As5 B1 In4 (#44) by PBEsol -> bulk modulus B 62 GPa
Ag1 Cd1 Li1 S4 Si1 (#82) by HSE06 -> bulk modulus B 51 GPa
Zr2Ti2GeSi (P4mm) by PBEsol -> bulk modulus B 140 GPa
Hf3 Mo2 Pd1 (#123) by PBEsol -> bulk modulus B 171 GPa